{"formula": "tetragonal C12H36Br2P4Tc", "sg": "I-42m", "xc": "r2SCAN+rVV10 shifted to the HSE06 gap", "RI (long-wavelength limit)": 1.77, "ion-clamped dielectric constant": 3.12, "589 nm refractive index": 1.80, "Δn(λ → ∞)": 0.014, "birefringence Δn at 589 nm": 0.018, "photon energy hν at the 1 per micron onset of direct absorption [eV]": 2.86}